First-principles data

| Crystal | Symmetry | System | Theory | Remark | Result |
|---|---|---|---|---|---|
| RhSi | Pnma, orthorhombic | nickel on the silicon site | DFT-PBEsol | not checked against measurements; it's magnetic in only some functionals | formation energy relative to that of Ni's most stable site (extreme Rh-rich limit, where a native defect costs no energy) 0.00 eV; formation energy relative to that of Ni's most stable site (extreme Si-rich limit, where a native defect costs no energy) 4.77 eV; formation energy relative to that of Ni's most stable site (chemical potentials midway between their two extremes) 1.75 eV |
| TiSi2 | Cmcm, orthorhombic | nickel on the silicon site, Wyckoff 4c site of Si, shortest interatomic distance 2.38 Å (to Si) | RPBE | not checked against measurements | formation energy relative to that of Ni's most stable site (extreme Ti-rich limit, where a native defect costs no energy) 0.43 eV; formation energy relative to that of Ni's most stable site (extreme Si-rich limit, where a native defect costs no energy) 0.69 eV; formation energy relative to that of Ni's most stable site (chemical potentials midway between their two extremes) 0.43 eV |
| Mo3Si | Pm-3n, cubic | nickel on the molybdenum site | RPBE | not checked against measurements | formation energy relative to that of Ni's most stable site (extreme Mo-rich limit, where a native defect costs no energy) 2.31 eV; formation energy relative to that of Ni's most stable site (extreme Si-rich limit, where a native defect costs no energy) 0.00 eV; formation energy relative to that of Ni's most stable site (chemical potentials midway between their two extremes) 0.57 eV |
| VSi2 | P6_222, hexagonal | nickel on the vanadium site | RPBE | not checked against measurements | formation energy relative to that of Ni's most stable site (extreme V-rich limit, where a native defect costs no energy) 1.86 eV; formation energy relative to that of Ni's most stable site (extreme Si-rich limit, where a native defect costs no energy) 0.00 eV; formation energy relative to that of Ni's most stable site (chemical potentials midway between their two extremes) 0.00 eV |
| IrAl | Pm-3m | Ni on Al's site | DFT-PBEsol | not checked against measurements; it's magnetic in only some functionals | formation energy relative to that of Ni's most stable site (extreme Ir-rich limit, where a native defect costs no energy) 0.00 eV; formation energy relative to that of Ni's most stable site (extreme Al-rich limit, where a native defect costs no energy) 0.22 eV; formation energy relative to that of Ni's most stable site (chemical potentials midway between their two extremes) 0.06 eV |
| RuSi | Pm-3m, cubic | nickel on the ruthenium site | RPBE | not checked against measurements | formation energy relative to that of Ni's most stable site (extreme Ru-rich limit, where a native defect costs no energy) 0.28 eV; formation energy relative to that of Ni's most stable site (extreme Si-rich limit, where a native defect costs no energy) 0.00 eV; formation energy relative to that of Ni's most stable site (chemical potentials midway between their two extremes) 0.00 eV |
| AlRh | Pm-3m, cubic | nickel on the aluminum site | DFT-PBEsol | not checked against measurements; it's magnetic in only some functionals | formation energy relative to that of Ni's most stable site (extreme Rh-rich limit, where a native defect costs no energy) 0.00 eV; formation energy relative to that of Ni's most stable site (extreme Al-rich limit, where a native defect costs no energy) 2.09 eV; formation energy relative to that of Ni's most stable site (chemical potentials midway between their two extremes) 0.25 eV |
| AlMo3 | Pm-3n, cubic | nickel on the molybdenum site | DFT-PBEsol | not checked against measurements | formation energy relative to that of Ni's most stable site (extreme Mo-rich limit, where a native defect costs no energy) 1.88 eV; formation energy relative to that of Ni's most stable site (extreme Al-rich limit, where a native defect costs no energy) 0.00 eV; formation energy relative to that of Ni's most stable site (chemical potentials midway between their two extremes) 0.52 eV |
| AlCu | C2/m, monoclinic | nickel on the copper site, the 4i Cu position whose shortest interatomic distance is 2.38 Å, to Al, lattice parameter β = 125° | DFT-PBEsol | not checked against measurements | formation energy relative to that of Ni's most stable site (extreme Cu-rich limit, where a native defect costs no energy) 0.00 eV; formation energy relative to that of Ni's most stable site (extreme Al-rich limit, where a native defect costs no energy) 0.00 eV; formation energy relative to that of Ni's most stable site (chemical potentials midway between their two extremes) 0.00 eV |